Simulation summary

According to r2SCAN+rVV10, the (010) surface of V3C (Cmcm) (12.6 Å film) has a surface formation energy of 3.36 J m⁻². At the HSE12s level, a sulfur substitutional on chlorine (S_Cl) in Ba4As2ClI (P2/m) (substituted fraction x = 1/4) shows a calculated largest spacing between adjacent energy levels near the Fermi level of 1.039 eV, a calculated electronic gap between occupied and empty levels of 0.528 eV, a net magnetic moment of the simulation cell (spin only) of 1 μB and a maximum spin magnetic moment on a single atom of 0.509 μB. At the DFT-LDA level, an ultrathin sheet of SnTi2ZrSe8 (C2/m) (1-layer) shows an E_vac − EF of 5.80 eV. According to SevenNet-0 (machine-learned potential), the (101) Co4LaCaP4 surface (P4/mmm) (film thickness 7.1 Å) has a surface formation energy of 0.85 J m⁻². At the HSE06 hybrid DFT level, AlGa2Ni2 (P-3m1) (remark: doubtful: it includes the strain energy of another functional's geometry) shows an enthalpy of formation of -0.56 eV per atom. At the r2SCAN+D3(BJ) level, KNa2GaH6 (Fm-3m) (remark: doubtful: the cell and its end members may not have kept one structure) shows a mixing energy relative to K3GaH6 and Na3GaH6 in the Fm-3m structure of 126.5 meV/atom. According to r2SCAN meta-GGA, Ti2Sn (Cmcm) has an enthalpy of formation of -0.35 eV per atom. According to HSE06 hybrid DFT, the (110) NbTi2C2N surface (I4mm) (film thickness 13.0 Å) has a calculated VBM–CBM gap of 0.00 eV. According to r2SCAN meta-GGA, the (11-20) V2BaF6 surface (P-31m) (film thickness 8.3 Å) (remark: not the ground state) has an ionization potential of 3.29 eV. According to DFT-LDA, the (10-10) In4PAs3 surface (R-3m) (film thickness 3.4 Å) (remark: doubtful: it includes the strain energy of another functional's geometry) has a surface formation energy of 0.72 J m⁻². According to r2SCAN meta-GGA, AuV5 (Cmmm) has an electronic density of states near the Fermi level (within about 0.2 eV) of 0.870 states/eV per atom. According to rev-vdW-DF2, the (010) Pd3HfSc2Ge3 surface (Amm2) (film thickness 11.6 Å) has an E_vac − EF of 3.69 eV. At the optPBE-vdW level, the (100) In3CuSr surface (I4mm) (film thickness 9.0 Å) (remark: doubtful) shows an electronic density of states near the Fermi level (within about 0.2 eV) of 0.546 states/eV per atom. At the SevenNet-l3i5 (machine-learned potential) level, IrRhCo10Ni2 (Pm) shows an average volume per atom of 11.6 A^3/atom. According to r2SCAN+D3(BJ), an ultrathin sheet of ReWTaS6 (Cm) (1-layer) has an energy of cleavage of 0.45 J m⁻². At the vdW-DF3-opt1 level, the (001) RuV3 surface (Cmcm) (film thickness 8.4 Å) shows an E_vac − EF of 4.84 eV. At the HSE06 hybrid DFT level, the (110) ZnFe surface (P4/mmm) (film thickness 8.9 Å) (remark: doubtful: the cells may be in different spin or electronic states, so their differences needn't come from the stated change) shows an electronic density of states near the Fermi level (within about 0.2 eV) of 0.225 states/eV per atom, a near-EF spin polarization of -16.24 % and a maximum spin magnetic moment on a single atom of 3.103 μB. At the r2SCAN meta-GGA level, the (10-10) Zn3Ni2IrZr3 surface (P-62m) (film thickness 6.1 Å) shows an E_vac − EF of 3.72 eV. At the PET-OMat-S (machine-learned potential) level, a lead substitutional on scandium (Pb_Sc) in GaInScN3 (P-3m1) (substituted fraction x = 1/8) shows a substitution energy of 6.82 eV. According to r2SCAN meta-GGA, V4GeSe8 (F-43m) has an electronic density of states near the Fermi level (within about 0.4 eV) of 0.442 states/eV per atom, a near-EF spin polarization of 84.49 % and a maximum spin magnetic moment on a single atom of 1.888 μB. At the DFT (PBEsol) level, the (100) surface of NdNi2Ge2 (I4/mmm) (4.1 Å film) shows a surface formation energy of 1.40 J m⁻². At the r2SCAN meta-GGA level, a neutral indium vacancy (V_In) (next to 1 Ge and 5 S) in In4GeS3 (I4/mmm) (supercell size: 32 atoms) shows an electronic density of states near the Fermi level (within about 0.4 eV) of 0.200 states/eV per atom. At the HSE06 hybrid DFT level, the (101) La4Ba2Sb3O2 surface (I4/mmm) (film thickness 9.7 Å) shows an E_vac − EF of 2.47 eV. According to PET-OMat-S (machine-learned potential), CrB-type YGe (Cmcm) has an average volume per atom of 23.0 A^3/atom. At the DFT (PBEsol) level, ZnSrBa2 (P4mm) shows an enthalpy of formation of -0.06 eV per atom. According to DFT (PBEsol), Cu substituting for Rh in TaRh2Zn (I4/mmm) (1 in 16) has an electronic density of states near the Fermi level (within about 0.4 eV) of 0.384 states/eV per atom. According to rMGGAC, a neutral arsenic-on-gallium antisite (As_Ga) (site 4 of 5) in AlGa5P2As4 (Pmm2) (supercell size: 24 atoms) has a calculated largest spacing between adjacent energy levels near the Fermi level of 0.498 eV and a calculated electronic gap between occupied and empty levels of 0.000 eV. At the DFT-LDA level, the (11-20) Sn2Au2CaSr surface (P-3m1) (film thickness 9.6 Å) shows an electronic density of states near the Fermi level (within about 0.2 eV) of 0.465 states/eV per atom. At the HSE06 hybrid DFT level, the (110) NiPt2Co2Fe5 surface (P4mm) (film thickness 5.7 Å) shows a calculated VBM–CBM gap of 0.00 eV. According to HSE06 hybrid DFT, a nitrogen substitutional on oxygen (N_O) (site 5 of 5) in Bi2Cs2O5 (P1) (doped with 10% nitrogen) (remark: doubtful: the result may have an error that comes from the set-up or the analysis) has a calculated largest spacing between adjacent energy levels near the Fermi level of 1.225 eV. At the r2SCAN meta-GGA level, a silver substitutional on nickel (Ag_Ni) in Ni4TiHf2Si4 (Immm) (substituted fraction x = 1/12) shows an electronic density of states near the Fermi level (within about 0.4 eV) of 0.400 states/eV per atom. According to HSE06 hybrid DFT, a tellurium substitutional on sulfur (Te_S) in titanium(II) sulfide (P-6m2) (substituted fraction x = 1/27) has an electronic density of states near the Fermi level (within about 0.4 eV) of 0.137 states/eV per atom.